Calculated properties

Compound & Symmetry & Theory & Refractive index at long wavelengths & Electronic permittivity & Refractive index at 589 nm & Birefringence at long wavelengths & Birefringence at 589 nm & Abbe number \\
\hline
UCaLiF8 & #82 & r2SCAN+U shifted to the HSE06 gap & 1.56 & 2.43 & 1.58 & 0.044 & 0.048 & 43 \\
C$_{18}$H$_{12}$O$_{14}$Y$_2$ & P$\bar{1}$ & r2SCAN+rVV10 shifted to the HSE06 gap & 1.73 & 2.98 & 1.76 & 0.197 & 0.230 & 25 \\
C$_{16}$H$_{20}$Cl$_2$NiO$_{10}$ & P$\bar{1}$ & r2SCAN+rVV10 shifted to the HSE06 gap & 1.69 & 2.85 & 1.72 & 0.333 & 0.365 & 31 \\
UCdNa$_4$O$_6$ & C2/m & r2SCAN shifted to the HSE06 gap & 1.88 & 3.55 & 1.93 & 0.074 & 0.080 & 28 \\